Task: estimate the r²SCAN result for an O atom (bonded to 1 In, 1 Ga and 1 Zn; 3.41 Å from the defect) at interstitial H (charge -1; as a hydroxyl; nearest metals Zn at 2.4 Å, Zn at 2.5 Å, Ga at 2.5 Å, Zn at 2.9 Å and Zn at 3.1 Å) in a-InGaZnO$_4$ cooled at a rate of 270 × 10¹² K/s (remark: not checked against measurements; a learned potential made the glass; metals trap two of the electrons, and in HSE06 such forms are almost never as stable as charge +1; without the cell's charged background, about 0.2 eV higher per unit of positive charge; with the core hole its sign may differ).
Answer: O 1s binding energy shift without final-state effects, relative to the O average in the defect-free film -0.14 eV and ΔE$_B$(O 1s, initial state) with respect to the same site in the defect-free cell 0.11 eV